DFT results

Sc4PdPt2 (space group R-3m)
functional: r2SCAN
magnetic moment: 0.0 μB per atom

BeGeAs2 (space group I-42d)
functional: HSE06
theoretical band gap: 1.3 eV